Computed values

We ran r2SCAN+rVV10 on Ti(Mg) in ordered Mg0.5Zn0.5Se [P-4m2] (atomically ordered alloy) and found that its distance from the Ti atom to its nearest neighbour, Se (charge +2) is 2.43 Å, its displacement of the Ti atom from the lattice site (charge +2) is 0.01 Å, its distance from the Ti atom to its nearest neighbour, Se (charge +1) is 2.51 Å, its displacement of the Ti atom from the lattice site (charge +1) is 0.00 Å, its distance from the Ti atom to its nearest neighbour, Se (charge 0) is 2.58 Å and its displacement of the Ti atom from the lattice site (charge 0) is 0.01 Å.